First-principles data

| formula | symmetry | case | theory | remark | ω_max(Γ) [1/cm] |
|---|---|---|---|---|---|
| TiSrSi2O7 | Cmcm | +1.5% [001] uniaxial strain | r2SCAN+D3(BJ)-ATM | without LO-TO splitting | 1256 |
| CsBrCl2 | P63/mmc | - | PET-MAD-S 1.6 (machine-learned potential) | doubtful: it relaxed to a cell whose proportions differ from the given one's by over 8%; without LO-TO splitting | 277 |